Simulation summary

Task: estimate the DFT-PBEsol result for D1a WNi$_4$ (+2.4% [110] uniaxial strain, lateral dimensions fixed).
Answer: lowest zone-centre optic mode frequency (negative when imaginary) 171.8 1/cm